Computed values

Crystal & Space group & System & Functional & Result \\
\hline
As$_4$Sc$_5$Se(010) & Immm & 5.4 Å thick layer & r2SCAN+SOC & calculated band gap 0.00 eV \\
Ca2Ni4ZnP3 & C222 & - & r2SCAN & lattice constant a 5.564 Å; lattice constant b 5.577 Å; lattice constant c 9.335 Å \\
intermetallic Sc$_6$NiZn$_5$ & Cmmm & neutral Zn-on-Sc antisite (next to 1 Ni, 6 Sc and 7 Zn), 36-atom supercell & r2SCAN & density of states within about 0.4 eV of the Fermi level 0.654 states/eV per atom \\
hafnium nickel carbide (Hf$_2$NiC) & Cmcm & (001) surface plane, 10.1 Å thick layer & HSE06 & work function 3.67 eV \\